In3Ga2P2As3 [No. 44] by PBEsol → mean distance from In to its 4 nearest neighbours 2.589 Å
MgIn2SnN4 [No. 6] by PBEsol → mean distance from In to its 4 nearest neighbours 2.150 Å
InGaAlPAs2 [Cc] by PBEsol → mean distance from In to its 4 nearest neighbours 2.595 Å, mean distance from Ga to its 4 nearest neighbours 2.429 Å
GaInO3 [No. 8] by PBE → mean distance from In to its 4 nearest neighbours 2.114 Å
In2GaP3 [No. 36] by PBE → mean distance from In to its 4 nearest neighbours 2.576 Å
AlIn2N3 [No. 36] by PBEsol → mean distance from In to its 4 nearest neighbours 2.160 Å
AlIn3PAs3 [Pm] by PBE → mean distance from In to its 4 nearest neighbours 2.644 Å, mean distance from Al to its 4 nearest neighbours 2.483 Å
Al5In3Ga2As10 [No. 6] by r2SCAN → mean distance from In to its 4 nearest neighbours 2.609 Å, mean distance from Al to its 4 nearest neighbours 2.467 Å
In2PAs [No. 8] by PBEsol → mean distance from In to its 4 nearest neighbours 2.591 Å
In2GaAlP3As [Cm] by PBE → mean distance from In to its 4 nearest neighbours 2.566 Å
ScInAl6N8 [No. 8] by PBEsol → mean distance from In to its 4 nearest neighbours 2.103 Å, mean distance from Sc to its 4 nearest neighbours 2.043 Å
AlIn5P2As3Sb [Cm] by r2SCAN → mean distance from In to its 4 nearest neighbours 2.646 Å, mean distance from Al to its 4 nearest neighbours 2.488 Å